DFT results

Task: estimate the PBEsol ΔSCF on r2SCAN+rVV10 geometries result for a surface Ga atom (bonded to 3 N, and to Cl of the adsorbate; level with the adsorbate-free surface's top heavy atom) beside intact adsorbed AlMe2Cl on bare GaN(10-10) (coverage 1.01 per nm²) (remark: its lab check passed, but had no case like this; its calibration, in a metal, may not carry over; at best metastable, as a reacted form is lower).
Answer: BE(Ga 2p3/2) relative to E_vac of the surface prior to adsorption (single-line experimental calibration) 1122.26 eV

Q: What does HSE06 ΔSCF on r2SCAN+rVV10 geometries give for a surface Ga atom (bonded to 3 As, and to Cl of the adsorbate; 0.3 Å below the adsorbate-free surface's top heavy atom) beside the adsorbed product of the step TiCl4 → TiCl3* + Cl* on GaAs(110) (clean surface) (surface concentration Γ = 0.74 nm⁻²) (remark: its lab check passed, but had no case like this; its calibration, in a metal, may not carry over; the product may have lower forms)?
A: The BE(Ga 2p3/2) relative to E_vac of the surface prior to adsorption (single-line experimental calibration) is 1121.99 eV.

Task: estimate the PBEsol ΔSCF on r2SCAN+rVV10 geometries result for a Ga atom (in CH3Ga; bonded to C, and to 3 Pd of the surface) of reacted GaMe3 (split into CH3Ga (on Pd) and 2 × CH3 (on Pd)) on bare (111)-oriented palladium surface (surface concentration Γ = 0.95 nm⁻²) (remark: its lab check passed, but had no case like this; its calibration, in a metal, may not carry over; other products may be lower).
Answer: Ga 2p3/2 binding energy (referenced to the Fermi level, calibrated to one measured line) 1116.19 eV

Task: estimate the HSE06 ΔSCF on r2SCAN+rVV10 geometries result for a surface Ga atom (bonded to 3 O, and to Cl of the adsorbate; level with the adsorbate-free surface's top heavy atom; one of 3 alike) beside reacted SiH2Cl2 (split into SiH2 (on O) and 2 × Cl (on Ga)) on bare (010) β-Ga2O3 (surface concentration Γ = 0.73 nm⁻²) (remark: its lab check passed, but had no case like this; the surface is metastable, as it has a lower form; its calibration, in a metal, may not carry over; other products may be lower).
Answer: BE(Ga 2p3/2) relative to E_vac of the surface prior to adsorption (single-line experimental calibration) 1123.88 eV

Q: What does HSE06 ΔSCF on r2SCAN+rVV10 geometries give for a surface Ga atom (bonded to 3 As, and to C of the adsorbate; 0.2 Å below the adsorbate-free surface's top heavy atom) beside reacted GaMe3 (split into C2H6Ga (on As) and CH3 (on Ga)) on In0.5Ga0.5As(110) (clean surface) (surface concentration Γ = 0.69 nm⁻²) (remark: its lab check passed, but had no case like this; the alloy is an ordered stand-in; its calibration, in a metal, may not carry over; other products may be lower)?
A: The BE(Ga 2p3/2) relative to E_vac of the surface prior to adsorption (single-line experimental calibration) is 1121.38 eV.

Q: What does HSE06 ΔSCF on r2SCAN+rVV10 geometries give for a surface Ga atom (bonded to 4 O; 4.7 Å below the adsorbate-free surface's top heavy atom) beside the adsorbed product of the step O-Sn(OMe)3* + H2O → O-Sn(OH)(OMe)2* + MeOH (earlier: Sn(OMe)4 monomer binds at O-H and loses OMe as MeOH) on amorphous InGaZnO4 with 6.9 OH groups/nm² (surface concentration Γ = 0.86 nm⁻²) (remark: its lab check passed, but had no case like this; one small patch, and a learned potential made the glass; the surface is metastable, as it has a lower form; its calibration, in a metal, may not carry over; the product may have lower forms)?
A: The BE(Ga 2p3/2) relative to E_vac of the surface prior to adsorption (single-line experimental calibration) is 1121.81 eV.

Task: estimate the HSE06 ΔSCF on r2SCAN+rVV10 geometries result for a Ga atom (bonded to 3 C, and to O of the surface) of intact adsorbed GaEt3 on β-Si3N4(0001) slab terminated by 6.0 OH and 6.0 NH per square nanometer of surface (surface concentration Γ = 0.67 nm⁻²) (remark: its lab check passed, but had no case like this; the surface is metastable, as it has a lower form; its calibration, in a metal, may not carry over).
Answer: BE(Ga 2p3/2) relative to E_vac of the surface prior to adsorption (single-line experimental calibration) 1121.53 eV

Q: What does r2SCAN ΔSCF on r2SCAN+rVV10 geometries give for a Ga atom (in C2H5Ga; bonded to C, and to 3 Ir of the surface) of reacted GaEt3 (split into C2H5Ga (on Ir) and 2 × C2H5 (on Ir)) on bare (111)-oriented iridium surface (surface concentration Γ = 0.98 nm⁻²) (remark: its lab check passed, but had no case like this; its calibration, in a metal, may not carry over; other products may be lower)?
A: The Ga 2p3/2 binding energy (referenced to the Fermi level, calibrated to one measured line) is 1116.06 eV.